Calculated properties

Compound, Space group, Case, Theory, Result, measured
C10H8As3O6Nb, #5, -, r2SCAN+D3(BJ), crystallographic density Dx 2.373 g cm⁻³; mean nearest-neighbour distance 1.296 Å; lattice constant a 10.09 Å; length of lattice vector b 14.94 Å; length of lattice vector c 6.480 Å; conventional unit-cell parameter β 129.1 deg, -
Ga4B3P7, #44, -, r2SCAN, "crystallographic density Dx 3.875 g cm⁻³; mean nearest-neighbour distance 2.103 Å; lattice constant a 3.539 Å; length of lattice vector b 24.77 Å; length of lattice vector c 5.162 Å; ⟨dNN⟩ (Ga site, 4-fold coordination) 2.318 Å", -
TiZrNiSi3, #38, -, r2SCAN, "crystallographic density Dx 5.151 g cm⁻³; mean nearest-neighbour distance 2.567 Å; lattice constant a 3.613 Å; length of lattice vector b 3.621 Å; length of lattice vector c 13.90 Å; ⟨dNN⟩ (Zr site, 12-fold coordination) 2.975 Å", -
NiAgPd2Au2, P3m1, -, PBEsol, "crystallographic density Dx 14.15 g cm⁻³; mean nearest-neighbour distance 2.660 Å; lattice constant a 4.408 Å; length of lattice vector c 5.394 Å; ⟨dNN⟩ (Au site, 14-fold coordination) 2.883 Å", -
BaMg2Ni3, #123, -, r2SCAN, crystallographic density Dx 5.724 g cm⁻³; mean nearest-neighbour distance 2.698 Å; lattice constant a 3.283 Å; length of lattice vector c 9.743 Å; mean first-shell distance at the Ni site 2.642 Å, -
Co6Pd5Ni, Immm, -, r2SCAN, "crystallographic density Dx 10.18 g cm⁻³; mean nearest-neighbour distance 2.569 Å; lattice constant a 3.529 Å; length of lattice vector b 7.531 Å; length of lattice vector c 11.59 Å; ⟨dNN⟩ (Co site, 12-fold coordination) 2.632 Å", -
Ba2PbTeO6, #12, -, HSE06, crystallographic density Dx 7.250 g cm⁻³; lattice constant a 10.51 Å; length of lattice vector b 6.064 Å; length of lattice vector c 6.182 Å; conventional unit-cell parameter β 124.9 deg, -
IrRu8, #139, -, r2SCAN, "crystallographic density Dx 13.56 g cm⁻³; mean nearest-neighbour distance 2.668 Å; lattice constant a 8.041 Å; length of lattice vector c 3.792 Å; ⟨dNN⟩ (Ru site, 12-fold coordination) 2.680 Å", -
Ti2Sn3S4Se6, P3m1, -, r2SCAN+D3(BJ), "crystallographic density Dx 4.994 g cm⁻³; mean nearest-neighbour distance 2.587 Å; lattice constant a 3.667 Å; length of lattice vector c 30.10 Å; ⟨dNN⟩ (Ti site, 6-fold coordination) 2.529 Å", -
Au2CdSnS4, #31, -, r2SCAN, "crystallographic density Dx 6.281 g cm⁻³; mean nearest-neighbour distance 2.379 Å; lattice constant a 8.095 Å; length of lattice vector b 7.342 Å; length of lattice vector c 6.702 Å; ⟨dNN⟩ (Sn site, 4-fold coordination) 2.430 Å", -
Co6Ga5Ge, #65, magnetic moments reversed on every other (001) plane, PBEsol, crystallographic density Dx 9.188 g cm⁻³; mean nearest-neighbour distance 2.452 Å, -
Nb6V7, R-3m, -, PBEsol, crystallographic density Dx 7.616 g cm⁻³; mean nearest-neighbour distance 2.610 Å; lattice constant a 5.002 Å; length of lattice vector c 27.59 Å; mean first-shell distance at the V site 2.718 Å, -
CdMg3S4, #121, -, HSE06, "crystallographic density Dx 2.793 g cm⁻³; mean nearest-neighbour distance 2.460 Å; lattice constant a 5.714 Å; length of lattice vector c 11.42 Å; ⟨dNN⟩ (Mg site, 4-fold coordination) 2.450 Å", -
NbMoRuIr5, #25, -, r2SCAN, "crystallographic density Dx 17.77 g cm⁻³; mean nearest-neighbour distance 2.712 Å; lattice constant a 3.870 Å; length of lattice vector b 3.896 Å; length of lattice vector c 7.753 Å; ⟨dNN⟩ (Nb site, 12-fold coordination) 2.761 Å", -
TiWS2Se2, #164, -, r2SCAN+rVV10, "crystallographic density Dx 6.375 g cm⁻³; mean nearest-neighbour distance 2.481 Å; lattice constant a 3.370 Å; length of lattice vector c 12.02 Å; ⟨dNN⟩ (W site, 6-fold coordination) 2.547 Å", -
SnTeS4, #2, ordered P-1 structure with 58% unlike-atom pairs, HSE06+D3, crystallographic density Dx 4.234 g cm⁻³; mean nearest-neighbour distance 2.550 Å; lattice constant a 8.335 Å; length of lattice vector b 8.389 Å; length of lattice vector c 9.866 Å, -
Nb3Ta2W3, Immm, -, r2SCAN, "crystallographic density Dx 14.45 g cm⁻³; mean nearest-neighbour distance 2.753 Å; lattice constant a 3.246 Å; length of lattice vector b 4.647 Å; length of lattice vector c 18.16 Å; ⟨dNN⟩ (Ta site, 14-fold coordination) 3.009 Å", -
Ag3AlGa2S6, #159, -, HSE06, crystallographic density Dx 5.043 g cm⁻³; mean nearest-neighbour distance 2.420 Å; lattice constant a 6.155 Å; length of lattice vector c 13.70 Å, -
CrAlF6, #225, -, r2SCAN, "crystallographic density Dx 3.162 g cm⁻³; mean nearest-neighbour distance 1.811 Å; lattice constant a 7.401 Å; ⟨dNN⟩ (Cr site, 6-fold coordination) 1.902 Å", -
InS, #225, P = 1.5 GPa, r2SCAN, crystallographic density Dx 5.565 g cm⁻³; mean nearest-neighbour distance 2.798 Å; shortest In nearest-neighbor distance 2.798 Å, InS (Pnnm) at ambient pressure: density 5.18 g/cm³
Mo2Co3Ni3, #187, -, r2SCAN, "crystallographic density Dx 9.945 g cm⁻³; mean nearest-neighbour distance 2.485 Å; lattice constant a 5.053 Å; length of lattice vector c 4.114 Å; ⟨dNN⟩ (Co site, 12-fold coordination) 2.521 Å", -
rhombohedral perovskite LaGaO3, -, -, PBEsol, "crystallographic density Dx 7.282 g cm⁻³; mean nearest-neighbour distance 2.060 Å; lattice constant a 5.526 Å; length of lattice vector c 13.28 Å; ⟨dNN⟩ (Ga site, 6-fold coordination) 1.975 Å", "a = 5.579, c = 13.54 Å (high-temperature, LaAlO3 type, high-temperature phase, hexagonal axes); LaGaO3 (perovskite, Pnma): density 7.208 g/cm³ (from unit-cell volume)"
MgPd5Cu2, #139, -, r2SCAN, "crystallographic density Dx 9.970 g cm⁻³; mean nearest-neighbour distance 2.652 Å; lattice constant a 3.911 Å; length of lattice vector c 14.88 Å; ⟨dNN⟩ (Cu site, 12-fold coordination) 2.664 Å", -
Cs3RbOCl2, #71, -, HSE06, "crystallographic density Dx 3.413 g cm⁻³; mean nearest-neighbour distance 3.024 Å; lattice constant a 5.509 Å; length of lattice vector b 5.734 Å; length of lattice vector c 17.59 Å; ⟨dNN⟩ (Cl site, 9-fold coordination) 3.820 Å", -
Sc3Se2S2, #12, -, r2SCAN, crystallographic density Dx 3.791 g cm⁻³; mean nearest-neighbour distance 2.609 Å; lattice constant a 13.95 Å; length of lattice vector b 3.796 Å; length of lattice vector c 6.574 Å; conventional unit-cell parameter β 116.1 deg, -
Ti2MoCN2, #107, P = 8 GPa, r2SCAN, "crystallographic density Dx 6.655 g cm⁻³; mean nearest-neighbour distance 2.076 Å; ⟨dNN⟩ (Mo site, 6-fold coordination) 2.141 Å", -
Al5P2As3, #44, -, r2SCAN, "crystallographic density Dx 3.201 g cm⁻³; mean nearest-neighbour distance 2.402 Å; lattice constant a 3.955 Å; length of lattice vector b 19.79 Å; length of lattice vector c 5.590 Å; ⟨dNN⟩ (As site, 4-fold coordination) 2.447 Å", -
CoAlCl6, #15, -, r2SCAN+rVV10, crystallographic density Dx 2.972 g cm⁻³; mean nearest-neighbour distance 2.269 Å; lattice constant a 11.59 Å; length of lattice vector b 10.06 Å; length of lattice vector c 5.811 Å; conventional unit-cell parameter β 100.1 deg, -
YTi3N4, #194, -, r2SCAN, "crystallographic density Dx 5.699 g cm⁻³; mean nearest-neighbour distance 2.157 Å; lattice constant a 3.080 Å; length of lattice vector c 20.47 Å; ⟨dNN⟩ (Ti site, 6-fold coordination) 2.137 Å", -
YScAlIn3Te6, #5, ordered C2 structure with 47% unlike-atom pairs, r2SCAN, crystallographic density Dx 5.416 g cm⁻³; mean nearest-neighbour distance 2.883 Å; lattice constant a 15.04 Å; length of lattice vector b 13.21 Å; length of lattice vector c 7.983 Å; conventional unit-cell parameter β 100.7 deg, -
Ba2CuP2, #36, -, r2SCAN, "crystallographic density Dx 4.507 g cm⁻³; mean nearest-neighbour distance 2.668 Å; lattice constant a 4.156 Å; length of lattice vector b 17.94 Å; length of lattice vector c 7.911 Å; ⟨dNN⟩ (Cu site, 4-fold coordination) 2.581 Å", -
InAlPBi, P3m1, -, r2SCAN, "crystallographic density Dx 5.519 g cm⁻³; mean nearest-neighbour distance 2.516 Å; lattice constant a 4.323 Å; length of lattice vector c 7.098 Å; ⟨dNN⟩ (Bi site, 4-fold coordination) 2.748 Å", -